Q: What does HSE give for Sr2Sn4SbAs3 in Cm?
A: The alloy formation enthalpy from the R3̄m parent compounds SrSn₂Sb₂ and SrSn₂As₂ is 10.27 meV/atom.